{"formula": "Li6NCl3", "sg": "I4/m", "case": "on the lattice of Li6NBr3", "xc": "GGA-PBE", "electron effective mass [m_0]": 0.43}
{"formula": "rhombohedral NbTaK2O6", "sg": "R3m", "case": "(0001) in-plane biaxial strain of -2.25%, no out-of-plane cell relaxation", "xc": "rev-vdW-DF2", "electron effective mass [m_0]": 0.39}
{"formula": "PbGe3S2Se2", "sg": "Imm2", "xc": "optB88-vdW", "electron effective mass [m_0]": 0.84}
{"formula": "monoclinic Mn2LiNaO4", "sg": "P2", "case": "-3% axial strain in the [001] direction", "xc": "GGA-PBEsol", "remark": "doubtful: the k-points may have missed a band edge, or a crossing of bands", "electron effective mass [m_0]": 1.77}
{"formula": "trigonal Mg2GeO4", "sg": "P-3m1", "case": "-0.8% axial strain in the [11-20] direction", "xc": "GGA-PBE", "electron effective mass [m_0]": 0.37}
{"formula": "monoclinic MoWS3Se", "sg": "Cm", "case": "-1% biaxial strain parallel to (100)", "xc": "GFN1-xTB (tight binding)", "remark": "doubtful", "electron effective mass [m_0]": 1.03}
{"formula": "CdI2", "case": "2D sheet", "xc": "GLLB-SC", "electron effective mass [m_0]": 0.49}
{"formula": "trigonal GaCu2ScO4", "sg": "P312", "case": "(0001) in-plane biaxial strain of +3%, no out-of-plane cell relaxation", "xc": "GGA-PBEsol", "electron effective mass [m_0]": 0.60}